* In6P2As3Sb (C2), neutral In-on-As antisite (site 3 of 3), 36-atom cell: r2SCAN meta-GGA average outward breathing displacement of the defect's nearest neighbours 0.113 angstrom, largest atomic shift in the host crystal 0.240 angstrom
* HfS2Cl2 (C2/m), sheet, 2 layers: DFT-LDA calculated direct band gap 1.774 eV
* VMo4Si3 (vanadium molybdenum silicide) (I4/mcm), (101) facet, 6.4 Å film: DFT (PBEsol) surface energy σ 2.70 J/m2
* CaLa2Pt2 intermetallic (P4/mbm), (100) facet, 4.0 Å film: PET-MAD-S 1.6 (machine-learned potential) surface energy σ 0.99 J/m2
* Cs1 Mo1 O6 Te1(11-20) surface (P312), 5.4 Å film: HSE06 hybrid DFT (remark: doubtful) calculated direct band gap 0.834 eV
* LaScPd2Ga2 intermetallic, (10-10) film, about 12 Å thick, with Al for the outermost Ga: HISS E_vac − E_F 4.40 eV
* Au1 Br1 Ga1 I3 (P1): HSEsol calculated direct band gap 2.883 eV, hole conductivity effective mass (directional harmonic mean) 0.656 mₑ
* CaAg2S2 (calcium silver sulfide) (P-3m1), (10-11) facet, 9.5 Å film: N12-SX calculated direct band gap 2.096 eV
* Br1 H1 S1 Tl2(100) surface (P21/m), 18.0 Å film: r2SCAN+rVV10+SOC ionisation energy 5.12 eV
* ZnC (zinc carbide) (P63/mmc): HSE06+D3(BJ) electronic DOS in a window of about ±0.4 eV centered on the Fermi energy 0.122 states/eV per atom
* 2H-tantalum disulphide, Cl replacing S (Cl_S), 1 in 16: PET-MAD-S 1.6 (machine-learned potential) (remark: doubtful: it includes the strain energy of another functional's geometry) substitutional energy -0.58 eV
* RuZn3 (I4/mmm), (100) surface, 9.3 Å film: DFT-LDA electronic DOS in a window of about ±0.2 eV centered on the Fermi energy 0.684 states/eV per atom
* Ca2LaFeO6 (calcium lanthanum iron oxide) (R-3), Co replacing Fe (Co_Fe), 1 in 4: HSE06 hybrid DFT (remark: not the ground state) calculated E_LUMO − E_HOMO 1.966 eV, total spin moment per cell 11 μ_B, maximum local spin moment 2.865 μ_B
* C1 Ge2(100) surface (I-4m2), 7.0 Å film: HSE06 hybrid DFT calculated energy gap 0.00 eV
* FeCo4 intermetallic (R-3m), (0001) facet, 8.0 Å film: BEEF-vdW (remark: doubtful: it includes the strain energy of another functional's geometry) surface energy σ 2.56 J/m2
* Mg6Bi2N (magnesium bismuth nitride) (Fm-3m), (111) facet, 15.6 Å film: DFT (PBEsol) electronic DOS in a window of about ±0.2 eV centered on the Fermi energy 0.241 states/eV per atom
* Au4InBiSb2 (gold indium bismuth antimonide) (I4/mmm), neutral missing Sb atom (V_Sb), 32-atom cell, from the pure elements: HSE06 hybrid DFT (remark: doubtful: it includes the strain energy of another functional's geometry) energy of formation 0.80 eV
* Na2ZrCl6 (R-3), sheet, 3 layers: r2SCAN+D3(BJ) (remark: doubtful) average electron effective mass 2.64 mₑ
* Li5NbO5 (lithium niobium oxide) (C2/c), neutral antisite Li on the Nb sublattice (Li_Nb), 44-atom cell: WC calculated largest energy gap near the Fermi level 2.986 eV, calculated E_LUMO − E_HOMO 0.189 eV
* ScHfGe4 (Amm2): HSE06 hybrid DFT calculated energy gap 0.00 eV
* MgRu2Al3 intermetallic (P4/mmm), Cu replacing Mg (Cu_Mg), 1 in 9: HISS (remark: doubtful) electronic DOS in a window of about ±0.4 eV centered on the Fermi energy 0.170 states/eV per atom
* Sr2Au4Al3Ge (strontium gold aluminum germanide) (P-4m2): AM05 electronic DOS in a window of about ±0.4 eV centered on the Fermi energy 0.418 states/eV per atom
* Rh2O3(II)-type Fe2O3 (Pbcn), C substituting for O (site 1 of 2), 1 in 24: r2SCAN meta-GGA (remark: doubtful: the run may have ended in a false, metastable or unconverged electronic or spin state) substitutional energy 7.91 eV
* HfLi2Au2Hg intermetallic (Cm): HSE06 hybrid DFT electronic DOS in a window of about ±0.4 eV centered on the Fermi energy 0.293 states/eV per atom
* Cs3RbCd2Pb2 intermetallic (Pm), neutral missing Pb atom (V_Pb) (site 2 of 2), 32-atom cell, from the pure elements: DFT (PBEsol) (remark: doubtful) energy of formation 1.39 eV
* SnTiO3 (P21/m): MS1 hole conductivity effective mass (directional harmonic mean) 1.443 mₑ
* NaCl-type gallium mononitride(110) surface, 7.5 Å film: optB88-vdW E_vac − E_F 4.85 eV [measured: GaN (P63mc): work function 4.1 eV]
* As5 Ga5 In1 P1 (P1): r2SCAN meta-GGA formation energy per atom -0.44 eV/atom
* InCu3Au4Sn4 intermetallic (C2/m), (100) facet, 13.2 Å film: r2SCAN meta-GGA surface energy σ 0.64 J/m2
* FeCoAs4 (iron cobalt arsenide) (P2/m), Pb replacing As (Pb_As) (next to 1 As, 2 Co and 1 Fe), 1 in 16: DFT (PBEsol) (remark: doubtful: the average over energy may be far from the value at the Fermi level itself, and can even change the other way) electronic DOS in a window of about ±0.4 eV centered on the Fermi energy 0.419 states/eV per atom
* Hf1 S2 Te2 Zr1, Sb replacing Te (Sb_Te) in a sheet, 12.5% Sb: r2SCAN meta-GGA (remark: doubtful) total spin moment per cell 0.333 μ_B, maximum local spin moment 0.060 μ_B
* Au2Ga2Sn (P63/mmc), (0001) surface, 6.4 Å film: rev-vdW-DF2 (remark: doubtful) E_vac − E_F 4.45 eV